{"compound": "NaCl-type CaSe", "system": "(001) biaxial strain, ε = -1.2%", "method": "PBE+D3", "strain energy Es [meV per atom]": 3.154, "⟨σ∥⟩ (tension positive) [GPa]": -1.630}
{"compound": "cubic O1 Zn1", "space_group": "F-43m", "system": "(111) biaxial strain, ε = +4.5%", "method": "PBEsol", "strain energy Es [meV per atom]": 34.80, "⟨σ∥⟩ (tension positive) [GPa]": 10.38}
{"compound": "2H-SiC", "space_group": "P63mc", "system": "-2.25% biaxial strain in the (10-10) plane, other dimensions held", "method": "PET-OMat-S+D3(BJ) (machine-learned potential)", "strain energy Es [meV per atom]": 19.32, "⟨σ∥⟩ (tension positive) [GPa]": -13.99}
{"compound": "half-Heusler HfPtGe", "system": "uniaxially strained by +2.4% along [001]", "method": "PET-MAD-S 1.6+D3(BJ) (machine-learned potential)", "strain energy Es [meV per atom]": 3.440, "uniaxial tensile stress (negative in compression) [GPa]": 2.404}
{"compound": "O3-LiCoO2", "system": "(0001) biaxial strain, ε = +2.4%", "method": "PBEsol", "strain energy Es [meV per atom]": 11.31, "⟨σ∥⟩ (tension positive) [GPa]": 9.706}
{"compound": "rhombohedral C1 Ca1 N2", "space_group": "R-3m", "system": "uniaxially strained by +4.5% along [0001]", "method": "PBEsol", "strain energy Es [meV per atom]": 15.52, "uniaxial tensile stress (negative in compression) [GPa]": 8.152}
{"compound": "rhombohedral LaAlO3", "space_group": "R-3c", "system": "+1% biaxial strain in the (0001) plane, other dimensions held", "method": "PET-OMat-S (machine-learned potential)", "strain energy Es [meV per atom]": 3.070, "⟨σ∥⟩ (tension positive) [GPa]": 4.319}
{"compound": "ZrTe", "space_group": "P-6m2", "system": "+2.4% uniaxial strain along [0001], other dimensions held", "method": "PBEsol", "strain energy Es [meV per atom]": 8.154, "uniaxial tensile stress (negative in compression) [GPa]": 4.630}
{"compound": "SnGeSi4", "space_group": "I-4m2", "system": "+4.5% biaxial strain in the (001) plane", "method": "GFN1-xTB (tight binding)", "strain energy Es [meV per atom]": 27.33, "⟨σ∥⟩ (tension positive) [GPa]": 3.901}
{"compound": "orthorhombic SiS2", "system": "uniaxially strained by +3.6% along [100]", "method": "MACE-MPA-0+D3(BJ) (machine-learned potential)", "strain energy Es [meV per atom]": 0.673, "uniaxial tensile stress (negative in compression) [GPa]": 0.226}
{"compound": "3C-Ag", "system": "(001) biaxial strain, ε = -2%", "method": "EAM (force field)", "strain energy Es [meV per atom]": 4.557, "⟨σ∥⟩ (tension positive) [GPa]": -2.275}
{"compound": "Mg2ZnO3", "space_group": "I4/mmm", "system": "+0.75% biaxial strain in the (001) plane", "method": "PET-OMat-S (machine-learned potential)", "strain energy Es [meV per atom]": 0.861, "⟨σ∥⟩ (tension positive) [GPa]": 1.833}
{"compound": "hexagonal Na3P", "system": "+2% (0001) biaxial strain, out-of-plane dimension fixed", "method": "PBEsol", "strain energy Es [meV per atom]": 2.580, "⟨σ∥⟩ (tension positive) [GPa]": 1.345}
{"compound": "trigonal ordered Mg0.5Zn0.5O", "space_group": "P3m1", "system": "uniaxially strained by +3% along [0001]", "method": "rigid-ion Morse (force field)", "strain energy Es [meV per atom]": 2.759, "uniaxial tensile stress (negative in compression) [GPa]": 2.748}
{"compound": "cubic ZnS", "system": "(001) biaxial strain, ε = +1.5%", "method": "Stillinger-Weber (force field)", "strain energy Es [meV per atom]": 2.251, "⟨σ∥⟩ (tension positive) [GPa]": 1.216}
{"compound": "trigonal Al3 Pt2", "space_group": "P-3m1", "system": "(0001) biaxial strain, ε = +3%", "method": "MACE-MPA-0 (machine-learned potential)", "strain energy Es [meV per atom]": 22.12, "⟨σ∥⟩ (tension positive) [GPa]": 7.087}